Simulation summary

RbPrSe2 (R-3m), +1.6% biaxial strain in the (10-10) plane | HSE06 | magnetization M: 0.50 μ_B/atom
Zr2Sn (P6_3/mmc) | r2SCAN | elastic tensor component C33: 230.0 GPa | elastic tensor component C44: 50.39 GPa | ν (Hill average): 0.274 | longitudinal sound velocity v_l (polycrystalline): 5.054 km s⁻¹ | aggregate shear-wave velocity V_S: 2.818 km s⁻¹ | Debye temperature derived from elastic moduli: 332.9 K
PtPd3Ni4 (I4/mmm) | LDA | magnetization M: 0.52 μ_B/atom
Cd2Si2Sb3P (C2) | PET-MAD-S 1.6 (machine-learned potential) (remark: without LO-TO splitting) | highest-frequency Γ mode without LO–TO splitting: 431 cm⁻¹
Li2TlAsI6 (R-3) | MACE-MPA-0 (machine-learned potential) | formation energy from the elements: -0.83 eV per atom
Bi2InO4F (C2/m), +0.8% biaxial strain in the (001) plane | r2SCAN | strong-absorption onset (α = 10 μm⁻¹): 3.770 eV | reflectance at 589 nm: 17.64 % | optical constant n at 589 nm: 2.449 | optical extinction coefficient at a wavelength of 589 nm: 0.000 | optical constant n at 193 nm: 2.434 | optical extinction coefficient at a wavelength of 193 nm: 1.442
WMoC (Pca2_1), +1.6% uniaxial strain along [001], other dimensions held | vdW-DF2 | electronic DOS in a window of about ±0.4 eV centered on the Fermi energy: 0.554 states/eV per atom
TiNbPd8 (P4/m), at 2 GPa | optPBE-vdW | electronic DOS in a window of about ±0.2 eV centered on the Fermi energy: 0.883 states/eV per atom
V2CrRh9 (P4/mmm) | r2SCAN | magnetization M: 0.15 μ_B/atom
WCo3 (Pm-3n), spins ferromagnetic | HSE06 | magnetization M: 0.72 μ_B/atom
Ti3MoAl2 (P-3m1) | r²SCAN+rVV10 (remark: doubtful: the average over energy may be far from the value at the Fermi level itself, and can even change the other way) | electronic DOS in a window of about ±0.2 eV centered on the Fermi energy: 0.397 states/eV per atom
UCoSn5 (P4/mmm) | HSEsol | calculated E_g: 0.00 eV
Y4Bi2Se9 (P-1) | GW (G0W0 from r²SCAN) | calculated E_g: 2.52 eV
Fe4Ga3Ge (R3) | PBEsol | volume per atom: 12.5 Å^3/atom
CdHfPd2 (Fm-3m) | SCAN | calculated E_g: 0.00 eV
CoPt6Ni5 (Cmmm) | PBEsol | magnetization M: 0.62 μ_B/atom
Bi2O2Te (I4/mmm) | PBEsol | electronic DOS in a window of about ±0.2 eV centered on the Fermi energy: 0.058 states/eV per atom | VRH shear modulus G: 38.13 GPa | aggregate Young's modulus Y (VRH): 98.77 GPa | elastic tensor component C11: 146.2 GPa | elastic tensor component C12: 74.94 GPa | elastic tensor component C13: 49.32 GPa
Al2Te2S3 (C2/m), on the lattice of Ga2Te2S3 | HSE06+D3 | calculated smallest direct gap: 1.564 eV
Hg2Cd2S3Te (Cm) | PBEsol | volume per atom: 27.3 Å^3/atom
Ir4Zn3Sn (I4/mmm) | PBEsol | volume per atom: 14.2 Å^3/atom
CsRb3Cd4O2Se4 (P1) | r2SCAN | harmonic mean of the directional hole effective masses: 0.697 mₑ
Ti7Te (Fm-3m), at 12 GPa | PBEsol | electronic DOS in a window of about ±0.2 eV centered on the Fermi energy: 1.205 states/eV per atom
Ca2LaPt2PdGe3 (Amm2) | PET-OMat-S (machine-learned potential) | K_0: 85 GPa
2H-vanadium disulfide | HSE06+D3(BJ) | highest spin magnetic moment among all atomic sites: 1.138 Bohr magnetons